Calculations on Nd/Ta co-substituted anatase TiO2 with 1 Nd and 1 Ta on the Ti sublattice per 8 f.u. (lowest arrangement found, stress-free, space group P1) with r2SCAN+rVV10 (remark: not checked against measurements; 4f levels left out) yield a share of O in the valence band edge of 0.96 and a share of Ti in the conduction band edge of 0.93.
With r2SCAN+rVV10, we obtain for rutile TiO2 with 2 Y for Ti and 1 O vacancy in 8 formula units (lowest arrangement found, (101) film clamped to the lattice of MoO2, space group P1) (remark: not checked against measurements) a share of O in the valence band edge of 0.99, a share of Ti in the conduction band edge of 0.93 and a share of O in the conduction band edge of 0.05.
Calculations on perovskite (CaTiO3)_8 containing 1 substitutional Ge at Ti positions (stress-free, space group P-1) with r2SCAN+rVV10 (remark: not checked against measurements) yield a share of O in the valence band edge of 0.95 and a share of Ti in the conduction band edge of 0.95.
With r2SCAN+rVV10, we obtain for TiO2 (anatase) (stress-free, space group I41/amd) (remark: not checked against measurements) a share of O in the valence band edge of 0.97 and a share of Ti in the conduction band edge of 0.98.
Calculations on rutile TiO2 with 2 Ga for Ti and 2 Ta for Ti in 8 formula units (lowest arrangement found, stress-free, space group Cm) with r2SCAN+rVV10 (remark: not checked against measurements) yield a share of O in the valence band edge of 0.99, a share of Ti in the conduction band edge of 0.75, a share of O in the conduction band edge of 0.09, a share of Ga in the conduction band edge of 0.08 and a share of Ta in the conduction band edge of 0.08.
Calculations on anatase TiO2 with 1 Ca for Ti and 2 F for O in 8 formula units (lowest arrangement found, stress-free, space group P-42m) with r2SCAN+rVV10 (remark: not checked against measurements) yield a share of O in the valence band edge of 0.92, a share of F in the valence band edge of 0.05 and a share of Ti in the conduction band edge of 0.98.
Calculations on rutile TiO2 with 1 Sr for Ti and 2 interstitial H in 16 formula units (lowest arrangement found, stress-free, space group P1) with r2SCAN+rVV10 (remark: not checked against measurements; the rutile cell can't hold a distortion that may lower it) yield a share of O in the valence band edge of 0.98, a share of Ti in the conduction band edge of 0.95 and a share of O in the conduction band edge of 0.05.
Calculations on perovskite (SrTiO3)_8 containing 4 substitutional Ba at Sr positions (one quasi-random cell, (001) film clamped to the lattice of SrRuO3, space group P42mc) with r2SCAN+rVV10 (remark: not checked against measurements; for one orientation of the dopants) yield a share of O in the valence band edge of 0.99 and a share of Ti in the conduction band edge of 0.96.
Calculations on NaTaO3 in its perovskite form ((001) film at +1% biaxial strain, space group P21/m) with r2SCAN+rVV10 (remark: not checked against measurements) yield a share of O in the valence band edge of 0.99, a share of Ta in the conduction band edge of 0.95 and a share of O in the conduction band edge of 0.05.
Calculations on a SrTiO3/LaScO3 superlattice (perovskite structure, (111) orientation) (1 and 1 cation planes in turn, stress-free, space group Pc) with r2SCAN+rVV10 (remark: not checked against measurements) yield a share of O in the valence band edge of 0.95, a share of Ti in the conduction band edge of 0.73, a share of Sc in the conduction band edge of 0.13, a share of La in the conduction band edge of 0.06 and a share of O in the conduction band edge of 0.06.
With r2SCAN+rVV10, we obtain for rutile-type TiO2 with 2 substitutional Al on the Ti sublattice and 1 vacancy on the O sublattice per 16-formula-unit cell (lowest arrangement found, (110) film at -2% biaxial strain, space group Fmm2) (remark: not checked against measurements; the rutile cell can't hold a distortion that may lower it; for one orientation of the dopants) a share of O in the valence band edge of 0.98, a share of Ti in the conduction band edge of 0.93 and a share of O in the conduction band edge of 0.07.
With r2SCAN+rVV10, we obtain for rutile-structured TiO2 ((001) film clamped to the lattice of IrO2, space group P42/mnm) (remark: not checked against measurements) a share of O in the valence band edge of 1 and a share of Ti in the conduction band edge of 0.97.
With r2SCAN+rVV10, we obtain for rutile-type TiO2 with 2 substitutional Al on the Ti sublattice and 1 vacancy on the O sublattice per 8-formula-unit cell (lowest arrangement found, (110) film at -2% biaxial strain, space group Cm) (remark: not checked against measurements) a share of O in the valence band edge of 0.97, a share of Ti in the conduction band edge of 0.89 and a share of O in the conduction band edge of 0.09.
With r2SCAN+rVV10, we obtain for anatase-phase TiO2 in which hafnium replaces 4 of the titanium atoms in 8 formula units (one quasi-random cell, stress-free, space group P21) (remark: not checked against measurements) a share of O in the valence band edge of 0.97 and a share of Ti in the conduction band edge of 0.94.
Calculations on a perovskite SrTiO3 supercell of 4 formula units with 1 Ti replaced by Zn and another 2 by Ta (lowest arrangement found, stress-free, space group P1) with r2SCAN+rVV10 (remark: not checked against measurements) yield a share of O in the valence band edge of 0.70, a share of Zn in the valence band edge of 0.26, a share of Ti in the conduction band edge of 0.66 and a share of Ta in the conduction band edge of 0.29.
With r2SCAN+rVV10, we obtain for Ruddlesden-Popper-type Ca2ZrO4 ((001) film at 0% biaxial strain, space group Pbca) (remark: not checked against measurements) a share of O in the valence band edge of 0.94, a share of Ca in the valence band edge of 0.05, a share of Zr in the conduction band edge of 0.81, a share of Ca in the conduction band edge of 0.14 and a share of O in the conduction band edge of 0.05.
With r2SCAN+rVV10, we obtain for Ruddlesden-Popper-type Ca4Zr3O10 (stress-free, space group P21/c) (remark: not checked against measurements; the Ruddlesden-Popper cell can't hold tilts that may lower it) a share of O in the valence band edge of 0.94, a share of Zr in the conduction band edge of 0.84, a share of Ca in the conduction band edge of 0.08 and a share of O in the conduction band edge of 0.08.
With r2SCAN+rVV10, we obtain for PbTiO3 in its perovskite form ((001) film at 0% biaxial strain, space group Amm2) (remark: not checked against measurements) a share of O in the valence band edge of 0.66, a share of Pb in the valence band edge of 0.33, a share of Ti in the conduction band edge of 0.93 and a share of O in the conduction band edge of 0.07.
With r2SCAN+rVV10, we obtain for perovskite (SrTiO3)_8 containing 4 substitutional Hf at Ti positions (one quasi-random cell, stress-free, space group Cc) (remark: not checked against measurements) a share of O in the valence band edge of 0.97, a share of Ti in the conduction band edge of 0.84, a share of Hf in the conduction band edge of 0.07 and a share of O in the conduction band edge of 0.06.
Calculations on rutile-structured TiO2 with 1 aluminum substituted for titanium and 1 interstitially incorporated hydrogen per 8 formula units (lowest arrangement found, (001) film at +2% biaxial strain, space group P1) with r2SCAN+rVV10 (remark: not checked against measurements) yield a share of O in the valence band edge of 0.95, a share of Ti in the valence band edge of 0.05, a share of Ti in the conduction band edge of 0.92 and a share of O in the conduction band edge of 0.07.
Calculations on Sr-deficient perovskite SrTiO3 with 1 Sr-site vacancy and 2 Sr-site Gd per 4 f.u. (lowest arrangement found, stress-free, space group Pm) with r2SCAN+rVV10 (remark: not checked against measurements; 4f levels left out) yield a share of O in the valence band edge of 0.95, a share of Ti in the conduction band edge of 0.93 and a share of O in the conduction band edge of 0.05.
Calculations on a rutile TiO2/HfO2 (100) superlattice (2 and 2 cation planes in turn, stress-free, space group Pc) with r2SCAN+rVV10 (remark: not checked against measurements) yield a share of O in the valence band edge of 0.99, a share of Ti in the conduction band edge of 0.91 and a share of O in the conduction band edge of 0.06.
With r2SCAN+rVV10, we obtain for a rutile TiO2/GeO2 (110) superlattice (1 and 3 cation planes in turn, stress-free, space group Pmmm) (remark: not checked against measurements) a share of O in the valence band edge of 1, a share of Ti in the conduction band edge of 0.65, a share of Ge in the conduction band edge of 0.21 and a share of O in the conduction band edge of 0.14.
With r2SCAN+rVV10, we obtain for rutile-type TiO2 with 2 substitutional In on the Ti sublattice and 1 vacancy on the O sublattice per 12-formula-unit cell (lowest arrangement found, stress-free, space group Pm) (remark: not checked against measurements; the rutile cell can't hold a distortion that may lower it) a share of O in the valence band edge of 0.98, a share of Ti in the conduction band edge of 0.86, a share of O in the conduction band edge of 0.09 and a share of In in the conduction band edge of 0.05.